When the (100) surface plane of tetragonal Br5 Cl1 Cs2 Ir1 (space group #107) (7.4-Å-thick slab) is calculated with HSE06 hybrid DFT, the E_vac − E_CBM is 5.61 eV. We ran DFT-LDA on a 2D sheet of orthorhombic Br1 Cr1 Se1 (space group #59) (1 layer thick) and found that its E_vac − E_CBM is 5.56 eV.